{"formula": "ZrGeO4 (zirconium orthogermanate)", "sg": "#119", "xc": "MACE-MPA-0+D3(BJ) (machine-learned potential)", "formation energy [eV/atom]": -2.6}